Crystal, Symmetry, Case, Theory, Computed VBM–CBM gap [eV], experimental value
carbon diselenide, No. 64, at p = 3 GPa, HSE06+D3(BJ), 1.85, -
nickel orthosilicate, No. 227, -, HLE17, 1.96, -
C4H12Si, No. 62, at p = 4 GPa, HSE06+D3, 7.94, -
intermetallic Mn5Pt, No. 65, -, LDA (VWN), 0.00, -
iron iridium nickel germanide (Fe4IrNiGe2), No. 115, -, HSE06, 0.00, -
intermetallic FePt6Cd, No. 123, -, PBEsol+DMFT, 0.00, -
famatinite Cu3SbS4, -, +1.6% axial strain in the [110] direction, LDA, 0.00, "unstrained Cu3SbS4 (famatinite, I-42m): band gap 0.74 eV (298 K)"
Hg4P6N12O, No. 217, -, PBEsol, 1.11, -
sodium hydrogen selenide, No. 12, -, HSE06+D3(BJ), 3.43, -
magnesium lead chloride (Mg2PbCl6), No. 162, under biaxial strain of -1.5% in the (0001) plane, HSE06, 5.23, -
C10H10Br6IN2P, No. 12, at p = 2 GPa, GW (G0W0 from r2SCAN), 2.41, -
Pb3As2O8, No. 12, -, LDA, 3.01, -